Simulation summary

Crystal  Symmetry  Case  Theory  Remark  Result
Cl-terminated Ge(110)  -  neutral Te atom on Ge's site, surface supercell of 1.36 nm²  r2SCAN+rVV10  this method missed its lab check; includes the strain of a crowded layer; the dopant has lost some of that site's bonds  segregation energy from the sixth atomic layer to the second atomic layer, negative if favourable -1.42 eV
Rh2Si  Pnma  cleavage on the (100) plane, Co2Si-type structure, axes b < a < c, cut between atomic planes 0.72 Å apart, with Rh outermost on both sides  DFT (r2SCAN)  -  unrelaxed separation energy at an opening displacement of 1.4 Å 3.348 J/m^2; unrelaxed separation energy at an opening displacement of 1.9 Å 4.102 J/m^2; unrelaxed separation energy at an opening displacement of 2.6 Å 4.653 J/m^2; unrelaxed separation energy at an opening displacement of 3.6 Å 4.922 J/m^2; energy per unit area to pull the two halves far apart without relaxation 5.010 J/m^2
α-cristobalite SiO2(101) with a single-silanol density of 4.9 nm⁻²  -  band of the bend of OH bonded to Si (mixed with the Si-O stretch of OH bonded to Si; motion of the slab's own bonds; the highest in wavenumber of 3 such; one mode per cell) at the reacting site after the step Ta-O-H* + HfCl4 → Ta-O-HfCl3* + HCl (earlier: TaCl5 binds at O-H and loses Cl as HCl, then H2O replaces the grafted group's Cl with OH, releasing HCl (four times)), simulation cell of 1.6 nm²  rev-vdW-DF2  such values missed their lab check in r2SCAN+rVV10; the product may have lower forms  ν̃_harm 995 cm^-1
Ge(100)-(2×1) + 1 Cl per dimer atom + 3.1 O/nm²  -  cell area 1.28 nm²  r2SCAN+rVV10  a rebuilt layer, which a real surface needn't reach  no. of broken back bonds (whole cell) 4